Within DFT (PBE), GaIn3Li4Se8 in #160 is found to have a mixing energy relative to LiInSe2 and LiGaSe2 in the R3m structure of 0.533 meV atom⁻¹.